Formula & Symmetry & Case & Theory & E$_m$(V_Zn) along the lowest-barrier path (HSE06) [eV] \\
\hline
monoclinic ZnPSe$_2$S & C2/m & ion: Zn, by: vacancy, directions: 1 & HSE06 (on a learned potential's structures, which DFT didn't relax again where its forces were small, with any size correction from that potential's own relaxations, and in HSE06's lattice) & 0.20 \\